Within r2SCAN+rVV10, amorphous Si90La10 oxide (remark: a learned potential made the glass; the cells have voids) is found to have a specific heat capacity in the harmonic approximation at 100 K of 0.240 kJ/(kg K), a specific heat capacity in the harmonic approximation at 150 K of 0.368 kJ/(kg K), a specific heat capacity in the harmonic approximation at 200 K of 0.475 kJ/(kg K), a specific heat capacity in the harmonic approximation at 250 K of 0.564 kJ/(kg K), a specific heat capacity in the harmonic approximation at 300 K of 0.639 kJ/(kg K) and a specific heat capacity in the harmonic approximation at 400 K of 0.754 kJ/(kg K). melt-quenched amorphous In0.73Zn0.27Ox was studied in r2SCAN+rVV10 (remark: a learned potential made the glass), where its average Born dynamical charge of indium equals 3.22 e, its average Born dynamical charge of oxygen equals -2.14 e and its average Born dynamical charge of zinc equals 2.14 e. Within r2SCAN+rVV10, melt-quenched amorphous Zr0.7Y0.21Hf0.09O1.9 (remark: a learned potential made the glass) is found to have an amorphous limit of thermal conductivity (Cahill–Pohl) at 300 K of 1.0 W/mK, a high-T Cahill-Watson-Pohl minimum thermal conductivity of 1.2 W/mK, a speed of sound (longitudinal) of 5.78 km/s and a transverse speed of sound of 3.02 km/s. Within r2SCAN+rVV10, melt-quenched amorphous Al0.8La0.2Ox (remark: a learned potential made the glass) is found to have an amorphous limit of thermal conductivity (Cahill–Pohl) at 300 K of 1.1 W/mK, a high-T Cahill-Watson-Pohl minimum thermal conductivity of 1.4 W/mK, a speed of sound (longitudinal) of 6.44 km/s and a transverse speed of sound of 3.37 km/s.